Simulation summary

gaseous Ru(CH3O)(MeCp) by ωB97X-D3(BJ) => permanent dipole moment 1.60 D
gaseous Ta(SiHClF)F4 by ωB97X-D3(BJ) => permanent dipole moment 1.28 D
gaseous V(N(CH3)2)4 by ωB97X-D3(BJ) => permanent dipole moment 0.00 D
gaseous Mo(CH3CH2O)Cl3 by ωB97X-D3(BJ) => permanent dipole moment 4.29 D
gaseous Dy(C10H10F7O2)3(phen) (C10H10F7O2 has SMILES CC(C)(C)C(=O)C=C([O-])C(F)(F)C(F)(F)C(F)(F)F), from the crystalline phase in P21/c with Z_prim = 4 by rev-vdW-DF2 => total dipole moment 9.82 D, average length of the Dy–O bonds 2.312 Å, average length of the Dy–N bonds 2.549 Å
gaseous SiHI2NHN(CH3)2 by ωB97X-D3(BJ) => permanent dipole moment 3.09 D
gaseous Pt(NH2NH)F5 by ωB97X-D3(BJ) (remark: a species has a lower, rearranged form) => permanent dipole moment 9.65 D
gaseous Ir(C10H16)(C5Me5) (C10H16 has SMILES CC1=C(C)C(C)C(C)=C1C), from the crystal with space group Pbca, 8 formula units per primitive cell, hypothetical packing copied from the Rh analogue by rev-vdW-DF2 => total dipole moment 1.23 D, average length of the Ir–C bonds 2.197 Å
gaseous MoH(BH2NC(CH3)3)((CH3)3CN)(N(CH3)2)2 by ωB97X-D3(BJ) (remark: a species has a lower, rearranged form) => permanent dipole moment 2.90 D
gaseous MoO2(C2H5)(acac), acac: acetylacetonate by ωB97X-D3(BJ) => permanent dipole moment 6.60 D
gaseous Hf(NHSiH2NHSiH2N(CH3)2)(N(CH3)2)2Cp by ωB97X-D3(BJ) => permanent dipole moment 1.29 D
gaseous cyclo[CH2CH2CHCHCHCHCHCH] by PBE0-D3(BJ) => permanent electric dipole moment 0.85 D, energy of the highest occupied molecular orbital (HOMO) -6.10 eV, calculated HOMO/LUMO gap, ΔE(H-L) 4.81 eV, zero-point vibrational energy 412.2 kJ mol⁻¹, absolute entropy at 298 K and standard pressure 344 J/(mol K)